Crystal  Symmetry  System  Functional  Remark  Result  measured
orthorhombic MgGeN2  Pna21  -  PBE+D3  -  m$_{h}$* (harmonic average over directions) 0.553 m₀  -
disodium peroxide  Immm, orthorhombic  ε$_{biax}$ = -1.2% in the (010) plane  PBEsol  -  m$_{h}$* (harmonic average over directions) 2.774 m₀  -
CuGaAsCl  I2$_{1}$2$_{1}$2$_{1}$, orthorhombic  -  MS2  -  m$_{h}$* (harmonic average over directions) 0.908 m₀  -
SiC  P-6m2  +1% uniaxial strain along [1-100]  PBEsol  doubtful  m$_{h}$* (harmonic average over directions) 0.718 m₀  unstrained SiC (phase not stated): hole mass 1 m_e
InGaAlP$_{3}$  P3m1, trigonal  -  PBE  -  m$_{h}$* (harmonic average over directions) 0.239 m₀  -
Mg$_{2}$ZnO$_{3}$  I4/mmm, tetragonal  ε$_{biax}$ = -1.6% in the (001) plane  GLLB-SC  -  m$_{h}$* (harmonic average over directions) 0.881 m₀  -
Si$_{3}$Ge$_{2}$Sn  P3m1, trigonal  -  LDA  doubtful: the gap is so narrow that the bands may be inverted  m$_{h}$* (harmonic average over directions) 0.150 m₀  -
WSeTe  P$\bar{6}$m2, hexagonal  ε$_{biax}$ = +1.5% in the (0001) plane  r2SCAN+D3(BJ)  -  m$_{h}$* (harmonic average over directions) 0.595 m₀; strain energy E$_{s}$ 6.379 meV/atom; mean in-plane stress (negative in compression) 2.869 GPa  -
SnWO$_{5}$  Pm, monoclinic  -  rSCAN  doubtful  m$_{h}$* (harmonic average over directions) 2.127 m₀  -
cubic BaTiO3  Pm-3m  -1.2% biaxial strain in the (001) plane  PBE  doubtful  m$_{h}$* (harmonic average over directions) 1.176 m₀  -
LaBiAl2O6  P4/nbm  -  PBEsol  -  m$_{h}$* (harmonic average over directions) 1.020 m₀; total-energy difference E − E(ordered I$\bar{4}$2m) 3.735 meV/atom  -
BaSrZr2O6  Pmm2  +3% uniaxial strain along [001]  LDA  doubtful  m$_{h}$* (harmonic average over directions) 2.232 m₀  -
B-diniobium pentoxide  -  -  mBJ  -  m$_{h}$* (harmonic average over directions) 5.046 m₀  -
ordered W$_{0.25}$Mo$_{0.75}$S$_{1.5}$Se$_{0.5}$  Pmm2, orthorhombic  -  PBE+D3(BJ)  -  m$_{h}$* (harmonic average over directions) 0.766 m₀  -
ordered Hf$_{0.75}$Zr$_{0.25}$O$_{2}$  P$\bar{4}$2m, tetragonal  -  PW91  doubtful  m$_{h}$* (harmonic average over directions) 1.743 m₀  -
LaYAl$_{2}$O$_{6}$  P4/mmm, tetragonal  -  PBE  doubtful  m$_{h}$* (harmonic average over directions) 0.834 m₀  -